Calculated properties

Pd3Al2 [I4/mmm, tetragonal] was studied in DFT-PBEsol (remark: without LO-TO splitting), where its maximum zone-center phonon frequency (no LO-TO splitting) equals 307 cm^-1.